Calculated properties

crystal; symmetry; case; method; remark; result
tetragonal Y2Hf2RuIr3; I4mm; -; OFR2; doubtful: it includes the strain energy of another functional's geometry; energy of mixing from YHfIr2 and YHfRu2 in the P4/mmm structure -20.85 meV/atom
monoclinic Sn2Ge2S2TeSe; Pm; -; LDA; -; formation energy -0.3 eV per atom
tetragonal TiTaCu2Ge4; P4mm; -; optB88-vdW; doubtful: it includes the strain energy of another functional's geometry; formation energy -0.2 eV per atom
SrNiO3; P63mc; -; r2SCAN; without LO-TO splitting; highest zone-center phonon frequency 678 cm⁻¹
YNbSe4; C2/c; +2% biaxial strain in the (010) plane, other dimensions held; PBEsol; -; lowest optical phonon at the zone centre (negative if imaginary) 45.80 cm⁻¹
trigonal Ca3Cd2; P-3m1; on the lattice of Ca3Ag2; r2SCAN; -; resistivity at 300 K 33 μΩ cm
orthorhombic CN; Pnnm; -3% biaxial strain in the (010) plane; PBEsol; -; theoretical smallest direct gap 4.842 eV
rhombohedral Ti2Pt2GeSn; R3m; -; PBEsol; doubtful; static dielectric constant 25